compound; symmetry; theory; magnetic moment [μB per atom]
Mn₂Ag₂MgO₆; R3̄; GGA-PBEsol; 0.55